Computed values

When an O atom (bonded to H and C, and to Hf of the surface; donating an H bond to O) of intact adsorbed EtOH on surface-hydroxylated m-HfO2(001) (7.6 OH_br/nm²) (at a coverage of 0.95/nm²) is calculated with HSE06 ΔSCF on r2SCAN+rVV10 geometries (remark: not checked against measurements), the core-level O 1s binding-energy shift (relative to O bonded to H and C in gaseous EtOH) is -0.21 eV.